Simulation summary

| Crystal | Space group | Case | Method | Remark | Result |
|---|---|---|---|---|---|
| w-AlN:Lu with Lu at 16.7% of cation sites | - | (0001) thin film under -1% biaxial strain, one quasirandom Al40Lu8N48 supercell | DFT (LDA) | not checked against measurements | longitudinal sound speed along c at open circuit 8.17 km/s |
| cubic Al | Fm-3m | Fe_Al | DFT-PBEsol | it may have changed its form; this method missed its lab check | change in formation energy at a hydrostatic volume change of +1.5% 101 meV; change in formation energy at +2% biaxial strain in the (111) plane 143 meV |
| α-cristobalite SiO2 (101) with silanol number α_OH = 4.9 nm⁻² (single silanols) | - | C atom (in a molecule with no bond to the surface; bonded to 3 H and C; one of 2 alike) of intact adsorbed Hf(MeCp)2Me(OMe), surface coverage 0.61 nm⁻² | HSE06 ΔSCF on r²SCAN+rVV10 geometries | not checked against measurements | core-level C 1s binding-energy shift (relative to C bonded to 3 H and C in gaseous Hf(MeCp)2Me(OMe)) -0.23 eV |
| COOH(a) → CO(a) + OH(a) on the nickel (111) surface | - | - | harmonic transition-state theory on RPBE//rev-vdW-DF2 | - | log10 of the forward rate constant in s⁻¹ (200 °C) 9.5; log10 of the forward rate constant in s⁻¹ (300 °C) 10.3; log10 of the forward rate constant in s⁻¹ (400 °C) 10.8; log10 of the backward rate constant in s⁻¹ (300 °C, per site at unit coverages) 2.0 |
| otherwise H-covered Ge(110) | - | reaction Si2H6(g) → Si2H5* + H* (dissociative adsorption) at two bonded surface atoms (bare Ge and bare Ge), 1.36 nm² cell | r²SCAN+rVV10 | this method missed its lab check on barriers | activation barrier (from the adsorbed state) 0.68 eV; transition-state energy (relative to the separated reactants) 0.25 eV; reverse barrier 1.94 eV; overall barrier (largest rise from any state to a later one) 0.68 eV |
| Mo(CH2CHCHCH2)(CH2CHCCH2) adsorbed on Mo(110) | - | - | r²SCAN+rVV10//rev-vdW-DF2 | the same calculation in rev-vdW-DF2 missed its lab check | formation energy (against Mo(s), CH4(g) and H2(g)) 5.88 eV |
| W(110) (clean surface) | - | trichloro(cyclopentadienyl)hafnium adsorbed on a full inhibitor layer of aniline (bound by aniline → C6H6N* + ½ H2; 2.0 per nm²), less one molecule per cell,, slab cell with a surface area of 1.48 nm² | transition-state theory on rev-vdW-DF2//r²SCAN+rVV10 | not checked against measurements; with estimated vibrations | Arrhenius activation energy of molecular desorption (250 °C) 2.24 eV; log10 of the rate constant of molecular desorption in s⁻¹ (150 °C) -8.0; log10 of the rate constant of molecular desorption in s⁻¹ (250 °C) -2.9; log10 of the rate constant of molecular desorption in s⁻¹ (350 °C) 0.6 |
| tetragonal NbAs | I41md | free-standing (001) nanofilm (thickness 0.59 nm), asymmetric slab of 4 atomic layers, Nb-terminated top surface, 300 K, transport along the higher-conductivity in-plane <100> direction | RPBE on rescaled r²SCAN geometries | not checked against measurements | ballistic conductance per width 3.56 G₀/nm; ballistic conductance per cross-sectional area 0.465 ×10¹⁵ S/m²; ratio to the bulk's ballistic conductance per area 8.69; ratio to the bulk's conductivity (at the same constant relaxation time) 6.17; share of the ballistic conductance in the majority spin channel 61 % |
| the gas-phase reaction MoI4 + SiH4 → MoHI3 + SiH3I | - | - | PBE0-D3(BJ) | - | magnitude of the transition state's imaginary frequency 238 cm-1; Si-H distance in the transition state (breaking bond) 1.619 Å; Mo-I distance in the transition state (breaking bond) 2.817 Å; Mo-H distance in the transition state (forming bond) 1.827 Å; I-Si distance in the transition state (forming bond) 2.925 Å |
| gas-phase reaction NbBr5 → NbBr4 + Br | - | - | r²SCAN+rVV10//PBE0-D3(BJ) | not checked against measurements | reaction enthalpy at 298 K 236.6 kJ/mol |
| amorphous InGaZnO4 (cooled at 3 K/ps) | - | O atom (bonded to 3 Ga; 3.97 Å from the defect) at interstitial H (charge -1; as a hydroxyl; nearest metals Ga at 2.4 Å, In at 2.4 Å, Zn at 2.4 Å, In at 2.7 Å and Ga at 3.4 Å) | DFT (r2SCAN) | not checked against measurements; a learned potential made the glass; metals trap two of the electrons, and in HSE06 such forms are almost never as stable as charge +1; includes a lasting rearrangement of the glass; without the cell's charged background, about 0.2 eV higher per unit of positive charge; with the core hole its sign may differ | initial-state O 1s binding-energy shift (relative to its element's mean in the defect-free film) -0.11 eV; initial-state O 1s binding-energy shift (relative to the same atom without the defect) -0.31 eV |
| an isolated pair of neutral K and Tl atoms | - | lowest electronic state found | scalar-relativistic r²SCAN | - | highest occupied orbital energy (0.7 Å apart) -3.62 eV; highest occupied orbital energy (0.8 Å apart) -3.55 eV; highest occupied orbital energy (0.9 Å apart) -3.64 eV; highest occupied orbital energy (1 Å apart) -3.73 eV; highest occupied orbital energy (1.1 Å apart) -3.75 eV; highest occupied orbital energy (1.2 Å apart) -3.68 eV |
| AlHF* dissociation to AlF* + H* on the CoAl(110) surface exposing both Al and Co | - | - | harmonic transition-state theory on RPBE//rev-vdW-DF2 | - | log10 of the backward rate constant in s⁻¹ (300 °C, per site at unit coverages) 11.7 |
| hexagonal Ti2TlC | P63/mmc | r2SCAN-optimized geometry | r²SCAN + Boltzmann transport with a constant mean free path | this method missed its lab check; so anisotropic that a polycrystal's value can lie far from the mean | apparent carrier density from the size of the mean Hall coefficient at 295 K 1.87 ×10²² cm⁻³; Hall mobility at 295 K per nm of mean free path 1.62 cm²/(V s) |
| uncharged aqueous species [Co(HO2)(H2O2)(O2)(H2O)3] | - | octahedral, quintet, ligand bound by 2 O and 1 OH, protonated at O ×2 and coordinated O; ligand, in any protonation state: peroxide | ωB97M-V/SMD//B3LYP-D4 with no outer waters | a ligand is largely a radical, so the oxidation state is only formal | HOMO energy -8.727 eV; LUMO energy (may be a diffuse state) 0.123 eV; continuum solvation energy -184.2 kJ/mol; dipole moment 12.41 D |
| Pd_Ta in a-TaN | - | average over sites | PBEsol on r²SCAN geometries | not checked against measurements; a learned potential made the glass; some hops differ from the host atom's; some hops end in hardly any well; only 2 sites gave a value; sites were chosen for an easy hop of the host's atom | activation energy of the vacancy hop relative to Ta's own (barrier difference less binding) -1.74 eV |